First-principles data

* Mg4Pd5 (I4/mmm): r2SCAN density 7.47 g/cm³, energy above competing phases 23 meV/atom, cohesive energy 3.70 eV/atom, states at Fermi level 0.31 per eV per atom
* LuUSe4 (Imm2): r2SCAN volume 24.3 Å³ per atom